DFT results

ScNb2B4 (Immm), (100) surface, 7.8 Å film
functional: DFT-r2SCAN
work function Φ: 3.8 eV

Ni₂Sb₂Y, (100)-oriented slab, ~9 Å thick, indexed on the ordered crystal's axes, outermost Ni replaced by Fe
functional: DFT-PBEsol
work function Φ: 4.2 eV

HfZr5In6 (Immm), (001) surface, 6.6 Å film
functional: DFT-PBEsol
work function Φ: 3.9 eV

Au₅Cu₆Zn (001) (Immm), thickness t = 5.9 Å
functional: DFT-PBEsol
remark: doubtful
work function Φ: 5.1 eV

AgAuPdSn (112̄0) (P3m1), thickness t = 7.7 Å
functional: DFT-PBEsol
work function Φ: 4.4 eV

PtRu₄Sc₅ (101) (P4/mmm), thickness t = 12.5 Å
functional: DFT-r2SCAN
work function Φ: 3.4 eV

YB₄ (yttrium tetraboride) (P4/mbm), (101) facet, thickness t = 3.5 Å
functional: optB88-vdW
work function Φ: 4.1 eV
measured: YB4 (phase not stated): work function = 3.45 eV (1890 K, effective work function, approximate, thermionic emission)

Hf₃S₂Se₆Zr, neutral missing Se atom (v_Se) (site 6 of 6) in a sheet, 36-atom simulation cell
functional: DFT-PBEsol
work function Φ: 4.9 eV

Au₄BiPd₄, (100)-oriented slab, thickness ≈ 9 Å, indices referred to the ordered cell
functional: DFT-PBEsol
work function Φ: 4.8 eV

Au2In (Cmc21), (100) surface, 8.8 Å film
functional: DFT-PBEsol
remark: doubtful: the cells may differ in a second way, such as a distortion that only some of them made, so their differences needn't come from the stated change
work function Φ: 4.4 eV

BiCaMg, (100)-oriented slab, ~9 Å thick, indexed on the ordered crystal's axes, outermost Ca replaced by La
functional: DFT-PBEsol
work function Φ: 3.2 eV

YNiO₃ (yttrium nickelate) (Pnma), (100) facet, thickness t = 11.0 Å
functional: DFT-r2SCAN
work function Φ: 5.7 eV

SnGeBi4Te8, Pb substituting for Bi (site 2 of 2) in a sheet, 1 in 8
functional: optB88-vdW
work function Φ: 5.3 eV

AlSc₂Y (110) (P4mm), thickness t = 11.7 Å
functional: DFT-PBEsol
work function Φ: 3.2 eV

Au₃In₃Sb (101̄1) (R3̄), thickness t = 13.2 Å
functional: HSEsol
work function Φ: 4.3 eV

CuNiZr₄ (100) (I422), thickness t = 6.5 Å
functional: HISS
work function Φ: 3.1 eV

MgMoTi₂, (110)-oriented slab, ~9 Å thick, indexed on the ordered crystal's axes, outermost Mg replaced by Cd
functional: MGGAC
work function Φ: 4.5 eV

Ge₃Zr, (001)-oriented slab, approximately 10 Å thick
functional: HISS
work function Φ: 4.3 eV

La5As4S (I4/mmm), (110) surface, 12.1 Å film
functional: vdW-DF-cx
work function Φ: 3.1 eV

IrNiScTi (110) (F4̄3m), thickness t = 4.4 Å
functional: DFT (LDA)
work function Φ: 3.4 eV

SiTi₂ (101̄0) (P6₃/mmc), thickness t = 7.6 Å
functional: DFT (LDA)
work function Φ: 4.2 eV

Hf2Sn (I4/mmm), (001) surface, 14.4 Å film
functional: DFT-r2SCAN
work function Φ: 3.9 eV

Zr6AlO (R-3), (11-20) surface, 8.4 Å film
functional: r2SCAN+SOC
work function Φ: 3.6 eV

CaHgSn (101̄0) (P6₃mc), thickness t = 8.3 Å
functional: r2SCAN+SOC
work function Φ: 4.1 eV